Formula	System	Theory	Remark	Result
amorphous In-Ga-Zn oxide (In:Ga:Zn = 1:1:2)	O atom (neighbours Ga at 1.84 Å (which has 4 O), Zn at 2.01 Å (3 O), Zn at 2.10 Å (4 O), In at 2.21 Å (6 O); 3.74 Å from the defect) at an O vacancy (charge +2; the missing O was bonded to 3 In and 1 Zn; nearest metals In at 2.1 Å, In at 2.2 Å, Zn at 2.4 Å, In at 2.8 Å and Zn at 3.5 Å)	r²SCAN with a full core hole	such values missed their lab check; a learned potential made the glass; includes a lasting rearrangement of the glass	defect-induced shift of the same atom's O K-edge onset -0.26 eV; centre-of-gravity shift of the O K-edge absorption spectrum with respect to the same atom in the defect-free cell 0.21 eV
amorphous In-Ga-Zn oxide (In:Ga:Zn = 3:1:1)	O atom (neighbours Ga at 1.87 Å (which has 4 O), In at 2.20 Å (5 O), In at 2.26 Å (3 O), In at 2.43 Å (6 O); 3.08 Å from the defect) at an O vacancy (charge 0; the missing O was bonded to 2 In and 1 Zn; nearest metals In at 1.3 Å, In at 2.2 Å, Zn at 2.8 Å, Ga at 3.2 Å and In at 3.5 Å)	r²SCAN with half a core hole	such values missed their lab check; a learned potential made the glass; includes a lasting rearrangement of the glass	defect-induced shift of the same atom's O K-edge onset -0.34 eV; centre-of-gravity shift of the O K-edge absorption spectrum with respect to the same atom in the defect-free cell -0.70 eV
amorphous In-Ga oxide (In:Ga = 1:1)	O atom (of a hydroxyl; neighbours Ga at 1.92 Å (which has 5 O), In at 2.21 Å (6 O), In at 2.52 Å (6 O); H at 0.969 Å; 0.97 Å from the defect) at interstitial H (charge +1; as a hydroxyl; nearest metals Ga at 2.4 Å, In at 2.6 Å, Ga at 2.9 Å, In at 3.0 Å and In at 3.2 Å)	LAK with a full core hole on r²SCAN geometries	such values missed their lab check; a learned potential made the glass	defect-induced shift of the same atom's O K-edge onset 2.11 eV; centre-of-gravity shift of the O K-edge absorption spectrum with respect to the same atom in the defect-free cell 1.02 eV
amorphous InGaZnO4	O atom (of a hydroxyl; neighbours Zn at 2.08 Å (which has 4 O), Ga at 2.13 Å (5 O), In at 2.18 Å (5 O); H at 0.974 Å; 0.97 Å from the defect) at interstitial H (charge +1; as a hydroxyl; nearest metals Zn at 2.5 Å, Ga at 2.5 Å, In at 2.6 Å, In at 3.4 Å and In at 3.4 Å)	r²SCAN with a full core hole	such values missed their lab check; a learned potential made the glass	defect-induced shift of the same atom's O K-edge onset 2.21 eV; centre-of-gravity shift of the O K-edge absorption spectrum with respect to the same atom in the defect-free cell 0.40 eV
amorphous form of In2O3	hydroxyl's O at interstitial H (charge +1)	LAK with a full core hole on r²SCAN geometries	such values missed their lab check; a learned potential made the glass; some sites aren't minima in HSE06; some sites include a lasting rearrangement of the glass	site-averaged O K-edge onset shift ΔE_onset (16 sites, relative to the same atom in the defect-free cell) 2.16 eV; O K-edge absorption onset shift relative to the same atom without the defect, minimum over 16 sites 1.52 eV; highest value over 16 sites of the oxygen K-edge X-ray absorption onset shift, referenced to the same atom without the defect 2.61 eV; O K-edge NEXAFS onset shift scatter (1σ, N = 16 sites) 0.29 eV; shift of the onset of the O K-edge absorption (relative to the same atom without the defect, mean over the 4 sites where it's bonded to 2 In) 1.98 eV; shift of the onset of the O K-edge absorption (relative to the same atom without the defect, mean over the 11 sites where it's bonded to 3 In) 2.21 eV
amorphous multicomponent oxide with In, Ga and Zn cations in a mole ratio of 1:2:1	O atom (of a hydroxyl; neighbours Zn at 1.94 Å (which has 4 O), Ga at 1.96 Å (5 O), Zn at 2.23 Å (5 O); H at 0.978 Å; 0.98 Å from the defect) at interstitial H (charge +1; as a hydroxyl; nearest metals Ga at 2.3 Å, Zn at 2.4 Å, Ga at 2.5 Å, Zn at 2.7 Å and Ga at 2.9 Å)	r²SCAN with a full core hole	such values missed their lab check; a learned potential made the glass	defect-induced shift of the same atom's O K-edge onset 2.04 eV; centre-of-gravity shift of the O K-edge absorption spectrum with respect to the same atom in the defect-free cell 0.89 eV
amorphous form of Ga2O3	O atom (of a hydroxyl; neighbours Ga at 1.89 Å (which has 4 O), Ga at 1.99 Å (5 O); H at 0.985 Å; 0.98 Å from the defect) at interstitial H (charge +1; as a hydroxyl; nearest metals Ga at 2.4 Å, Ga at 2.5 Å, Ga at 2.8 Å, Ga at 3.3 Å and Ga at 3.3 Å)	r²SCAN with half a core hole	such values missed their lab check; a learned potential made the glass; includes a lasting rearrangement of the glass	defect-induced shift of the same atom's O K-edge onset 1.97 eV; centre-of-gravity shift of the O K-edge absorption spectrum with respect to the same atom in the defect-free cell 1.18 eV
amorphous multicomponent oxide with In, Ga and Zn cations in a mole ratio of 10:1:1	O atom (neighbours In at 2.07 Å (which has 5 O), In at 2.12 Å (5 O), In at 2.16 Å (5 O); 2.6 Å from the defect) at an O vacancy (charge +2; the missing O was bonded to 3 In and 1 Zn; nearest metals Zn at 2.3 Å, In at 2.3 Å, In at 2.4 Å, In at 2.7 Å and Zn at 3.1 Å)	r²SCAN with half a core hole	such values missed their lab check; a learned potential made the glass	defect-induced shift of the same atom's O K-edge onset -0.02 eV; centre-of-gravity shift of the O K-edge absorption spectrum with respect to the same atom in the defect-free cell 0.13 eV
amorphous In-Zn-O with In:Zn = 1:1	O atom (of a hydroxyl; neighbours Zn at 2.04 Å (which has 4 O), In at 2.21 Å (6 O), In at 2.25 Å (6 O); H at 1.008 Å; 1.01 Å from the defect) at interstitial H (charge +1; as a hydroxyl; nearest metals In at 2.3 Å, Zn at 2.5 Å, In at 2.6 Å, In at 2.6 Å and In at 2.9 Å)	LAK with a full core hole on r²SCAN geometries	such values missed their lab check; a learned potential made the glass	defect-induced shift of the same atom's O K-edge onset 1.94 eV; centre-of-gravity shift of the O K-edge absorption spectrum with respect to the same atom in the defect-free cell 0.97 eV
amorphous multicomponent oxide with In, Ga and Zn cations in a mole ratio of 5:1:3	O atom (neighbours In at 2.07 Å (which has 5 O), In at 2.12 Å (6 O), In at 2.23 Å (5 O), In at 2.28 Å (5 O); 2.43 Å from the defect) at an O vacancy (charge +2; the missing O was bonded to 3 In; nearest metals In at 2.1 Å, In at 2.4 Å, In at 2.5 Å, Ga at 3.1 Å and Zn at 3.5 Å)	LAK with a full core hole on r²SCAN geometries	such values missed their lab check; a learned potential made the glass	defect-induced shift of the same atom's O K-edge onset -0.15 eV; centre-of-gravity shift of the O K-edge absorption spectrum with respect to the same atom in the defect-free cell 0.59 eV
amorphous multicomponent oxide with In, Ga and Zn cations in a mole ratio of 2:1:2	O atom (of a hydroxyl; neighbours Zn at 1.92 Å (which has 4 O), In at 2.18 Å (5 O); H at 0.990 Å; 0.99 Å from the defect) at interstitial H (charge +1; as a hydroxyl; nearest metals Zn at 2.4 Å, In at 2.5 Å, Ga at 2.5 Å, Ga at 2.5 Å and Zn at 2.6 Å)	LAK with a full core hole on r²SCAN geometries	such values missed their lab check; a learned potential made the glass	defect-induced shift of the same atom's O K-edge onset 1.37 eV; centre-of-gravity shift of the O K-edge absorption spectrum with respect to the same atom in the defect-free cell 0.60 eV
amorphous In-Ga-Zn oxide (In:Ga:Zn = 2:2:1)	O atom (of a hydroxyl; neighbours Zn at 1.99 Å (which has 4 O), In at 2.17 Å (5 O), In at 2.59 Å (6 O); H at 1.010 Å; 1.01 Å from the defect) at interstitial H (charge +1; as a hydroxyl; nearest metals Zn at 2.4 Å, In at 2.6 Å, In at 2.7 Å, Zn at 2.8 Å and Ga at 2.9 Å)	r²SCAN with a full core hole	such values missed their lab check; a learned potential made the glass	defect-induced shift of the same atom's O K-edge onset 1.59 eV; centre-of-gravity shift of the O K-edge absorption spectrum with respect to the same atom in the defect-free cell 0.88 eV